At the HSE06 ΔSCF on r2SCAN geometries level, the nearest metal to an H on metal at an O vacancy holding two H (charge 0) in reduced-density amorphous InGaZnO4 (ρ = 5.53 g cm⁻³) (remark: not checked against measurements; a learned potential made the glass; some sites include a lasting rearrangement of the glass) shows a core-level Zn 2p binding-energy shift (relative to its element's mean in the defect-free film, highest of 4 sites where that is Zn) of 0.46 eV and a scatter (1σ) of the core-level Zn 2p binding-energy shift (over 4 sites where that is Zn) of 0.24 eV.